First-principles data

We ran DFT-PBEsol on CoCuAl (space group P3m1) and found that its bulk elastic modulus is 151 GPa. When HfCrN$_2$ (space group Pmm2) is calculated with PET-OMat-S (machine-learned potential), the bulk elastic modulus is 230 GPa. We ran PET-OMat-S (machine-learned potential) on Mn$_3$Ni (space group Pm-3m) (remark: not the ground state) and found that its bulk elastic modulus is 160 GPa. When ScAl2 (space group Fd-3m) (on the lattice of ErAl2) is calculated with MACE-MPA-0 (machine-learned potential), the bulk elastic modulus is 60 GPa.